Simulation summary

- Cd2Zn3S2Se3 [R3m]: r²SCAN+D4 formation energy from the elements -0.83 eV per atom
- intermetallic NiPd3Au3In2 [Cm]: r2SCAN meta-GGA volumetric mass density 13.52 g/cc, average nearest-neighbor distance ⟨dNN⟩ 2.752 angstrom, lattice constant a 8.565 angstrom, lattice parameter b 4.142 angstrom, lattice parameter c 8.509 angstrom, angle between the a and c axes of the conventional cell 102.8 deg
- intermetallic Ba2Au3Zn4Sn [C222], neutral Zn-on-Au antisite (ZnAu) (4-fold site), 30-atom cell: HSE06 hybrid DFT average DOS within approximately ±0.4 eV of the Fermi level 0.405 states/eV per atom
- intermetallic Y4PtIn3 [P4/mmm], Ag at the Pt position (AgPt), 1 in 4: r2SCAN meta-GGA (remark: doubtful) energy of substitution 1.73 eV
- VW3Ir4 [Imm2]: r2SCAN meta-GGA volumetric mass density 19.30 g/cc, average nearest-neighbor distance ⟨dNN⟩ 2.626 angstrom, lattice constant a 5.567 angstrom, lattice parameter b 6.658 angstrom, lattice parameter c 6.366 angstrom, mean V–neighbor distance (11 nearest neighbors) 2.716 angstrom
- intermetallic TaMo3 [Immm]: r2SCAN meta-GGA Debye temperature ΘD from the average sound velocity 398.8 K
- K2RuBr6 [C2/m], neutral H interstitial, 36-atom cell: HSE06 hybrid DFT calculated energy gap between occupied and unoccupied states 0.933 eV, net spin magnetisation per cell 7 μ_B, highest spin moment of any atom 1.621 μ_B
- intermetallic RhAu2Zn3 [P4/mmm], neutral Au-on-Rh antisite (AuRh), 24-atom cell, from the pure elements: AM05 (remark: doubtful: it includes the strain energy of another functional's geometry) formation enthalpy 0.52 eV
- intermetallic Rh5Sn3 [Cmmm], Ga at the Sn position (GaSn) (8-fold site), 1 in 12: r²SCAN+SOC average DOS within approximately ±0.4 eV of the Fermi level 0.544 states/eV per atom
- Ag2Zn3Ga2 [C2/m], (100) surface, 8.6 Å film: r2SCAN meta-GGA work function Φ 4.33 eV
- intermetallic Ba2SrZn [P4/mmm], neutral Sr-on-Ba antisite (SrBa), 32-atom cell: v2-sregTM average DOS within approximately ±0.4 eV of the Fermi level 1.141 states/eV per atom
- intermetallic Ti2Ru [P4/mmm], neutral Ti vacancy (VTi) (14-fold site), 24-atom cell: r2SCAN meta-GGA mean outward NN displacement Δr around the defect -0.010 angstrom, maximum change in position of a host atom 0.040 angstrom
- epsilon-InSe [P-6m2], B substituting for Se (site 2 of 2), 1 in 16: HSE06+D3(BJ) (remark: doubtful: it includes the strain energy of another functional's geometry) energy of substitution 5.20 eV
- YScCS [R3m], Si substituting for C, 1 in 13: DFT (PBEsol) average DOS within approximately ±0.4 eV of the Fermi level 0.174 states/eV per atom
- vanadium silicide (V5Si) [Cmmm]: MGGAC average DOS within approximately ±0.2 eV of the Fermi level 0.781 states/eV per atom
- Nb3IrPt2 [P4/mmm], (110) surface, 7.9 Å film: r²SCAN+SOC work function Φ 4.48 eV
- S1 Se5 Sn2 Ta1 [P3m1]: rVV10 average DOS within approximately ±0.4 eV of the Fermi level 0.285 states/eV per atom
- Pt3Ni4 [Immm]: DFT (PBEsol) formation energy from the elements -0.08 eV per atom
- Au2AgIn2Sn [P-4m2]: DFT-LDA cell volume per atom 21.9 Å3/atom
- intermetallic InSn3 [P63/mmc]: PET-OMAD-S (machine-learned potential) cell volume per atom 26.1 Å3/atom
- indium gallium aluminum antimonide (InGa3Al3Sb7) [Imm2], neutral Al-on-Ga antisite (AlGa) (site 2 of 3), 28-atom cell: M06-2X calculated maximum bandgap in the neighbourhood of the Fermi energy 3.262 eV, calculated energy gap between occupied and unoccupied states 3.262 eV
- Ti2Al [P-62m], (10-10) surface, 8.7 Å film: DFT (PBEsol) work function Φ 3.45 eV
- In2 Sb2 Se1 Te5 [Cm], neutral interstitial In (In_i), 30-atom cell, from the pure elements: r²SCAN+D3(BJ) formation enthalpy 0.63 eV
- Cu2GeS3 [Imm2], (100) surface, 7.5 Å film: N12 electron affinity χ 4.78 eV